Simulation summary

Gd₂ScInO (P4/mmm, #123) by SevenNet-l3i5 (machine-learned potential) (remark: not the ground state) -> elastic constant C44 44.40 GPa, Poisson's ratio (Hill average) 0.320, longitudinal speed of sound in a polycrystal 4.139 km/s, transverse speed of sound in a polycrystal 2.130 km/s, elastic Debye temperature 255.7 K
NaRb2TlCl6 (R-3) by hybrid DFT (HSE06) -> formation energy -1.56 eV per atom
TiW₂MoSi₈ (Cmmm, #65) by DFT-PBEsol -> lowest optical phonon at the zone centre (negative if imaginary) 153.5 cm⁻¹, electron-phonon coupling constant λ 0.190, electrons' mean free path at 300 K 12.65 nm
Pb5Se4Te (R3m) by DFT (r2SCAN) (remark: without LO-TO splitting) -> highest zone-center phonon 167 cm⁻¹